{"compound": "CaMgMnF6", "space_group": "P-31c", "system": "(10-11) facet, F-terminated, with Mg (out of MgF) and F beneath, from the bulk band edges", "method": "HSE06", "valence band maximum below the vacuum level [eV]": 7.56}
{"compound": "hcp Cd", "space_group": "P63/mmc", "system": "(10-11) facet, Cd-terminated, with Cd beneath", "method": "r²SCAN", "surface relaxation Δz of the outer Cd atoms (relative to the slab center, outward positive) [Å]": 0.10}
{"compound": "Zn2BeO3", "space_group": "Imm2", "system": "Tb on Zn's site", "method": "r2SCAN with HSE06 band edges", "remark": "4f levels left out", "(1+/0) defect level above the top of the valence band [eV]": 3.52, "(1+/0) defect level below the bottom of the conduction band [eV]": 0.06}
{"compound": "SrMg2As2", "space_group": "P-3m1", "system": "Li substituting for Sr (Li_Sr), at the chemical potential limit most favorable to the defect", "method": "r2SCAN+rVV10 with HSE06 band edges", "E_form (EF at midgap) [eV]": 0.49}